MgNaKSiS4 [I222] by MACE-MPA-0 (machine-learned potential) -> highest Γ-point phonon frequency of the simulation cell 489.7 cm^-1
Hf2TaNbGe2 [Immm] by SevenNet-l3i5 (machine-learned potential) -> highest Γ-point phonon frequency of the simulation cell 250.4 cm^-1
CsCl-type HfCo by PET-OMat-S (machine-learned potential) -> highest Γ-point phonon frequency of the simulation cell 162.8 cm^-1
KNaLiAsS4 [I-4] by optPBE-vdW -> highest Γ-point phonon frequency of the simulation cell 379.6 cm^-1
Sn2SrS3 [C2/m] by r²SCAN -> highest Γ-point phonon frequency of the simulation cell 246.6 cm^-1
InZnLiSe3 [P1] by PET-OMAD-S (machine-learned potential) -> highest Γ-point phonon frequency of the simulation cell 388.4 cm^-1
ScSeCl [Pmmn] by DFT-LDA -> highest Γ-point phonon frequency of the simulation cell 327.7 cm^-1
Cu2InAlSe4 [I-4] by PET-MAD-S 1.6 (machine-learned potential) -> highest Γ-point phonon frequency of the simulation cell 337.5 cm^-1
anatase-type SnO2 by GGA-PBEsol -> highest Γ-point phonon frequency of the simulation cell 723.4 cm^-1
BiLi2Rb2Cs2Sb [Pm] by r²SCAN -> highest Γ-point phonon frequency of the simulation cell 430.1 cm^-1, E_mix (ref. CsRbLiSb and CsRbLiBi, both P21/m) 0.204 meV atom⁻¹
CsLi2Cl3 [P-4m2] by GGA-PBEsol -> highest Γ-point phonon frequency of the simulation cell 394.9 cm^-1
Na2CdPbO4 [I-42m] by GGA-PBEsol -> highest Γ-point phonon frequency of the simulation cell 548.2 cm^-1